{"formula": "RbScZnBr6", "sg": "P312", "xc": "N12-SX", "theoretical smallest direct gap [eV]": 4.215}
{"formula": "Sr4SiGeO8", "sg": "F222", "xc": "HSE06", "theoretical smallest direct gap [eV]": 5.483}
{"formula": "Hg1 S1 Te3 Zn3", "sg": "P3m1, #156", "xc": "HSE12", "theoretical smallest direct gap [eV]": 0.803}
{"formula": "1T-PtS2", "xc": "r²SCAN", "theoretical smallest direct gap [eV]": 1.164}
{"formula": "rock-salt MgSe", "sg": "Fm-3m, #225", "xc": "SCAN0", "theoretical smallest direct gap [eV]": 4.741, "expt.": "MgSe (zinc blende, F-43m): band gap 4.05 eV (300 K)"}
{"formula": "Al1 As1 La1 P1", "sg": "R3m, #160", "xc": "HSE06", "theoretical smallest direct gap [eV]": 1.957, "hole mass (harmonic mean over directions) [m_e]": 0.341}
{"formula": "MgAl2O4 spinel", "case": "-4.5% [111] uniaxial strain, lateral dimensions fixed", "xc": "HSEsol", "theoretical smallest direct gap [eV]": 7.290}
{"formula": "Cl6 Ge1 K2 Zn1", "sg": "R3, #146", "xc": "HISS", "theoretical smallest direct gap [eV]": 5.368}
{"formula": "Au3 Bi2 Cs1 Rb2", "sg": "R-3m, #166", "xc": "DD-r2SCANH", "theoretical smallest direct gap [eV]": 1.798}
{"formula": "Ba1 Pt1 S6", "sg": "P-1, #2", "xc": "PBE0-1/3", "theoretical smallest direct gap [eV]": 3.693}
{"formula": "Cd3 Mg1 Se1 Te3", "sg": "P3m1, #156", "xc": "r2SCAN+rVV10", "theoretical smallest direct gap [eV]": 0.984}
{"formula": "Be1 Cd1 Se2", "sg": "Pmn21, #31", "xc": "GW (G0W0@PBE)", "theoretical smallest direct gap [eV]": 2.483}
{"formula": "O9 Sc4 Sr3", "sg": "R-3, #148", "xc": "M06-SX", "theoretical smallest direct gap [eV]": 5.404}
{"formula": "Cd1 Hg3 Se1 Te3", "sg": "Amm2, #38", "xc": "HSE06", "theoretical smallest direct gap [eV]": 0.186}
{"formula": "Ca1 Ge3 S4", "sg": "Pm, #6", "xc": "evGW0@r2SCAN", "theoretical smallest direct gap [eV]": 1.072}
{"formula": "cristobalite-type PNO", "sg": "I212121, #24", "xc": "DD-r2SCANH", "theoretical smallest direct gap [eV]": 9.046}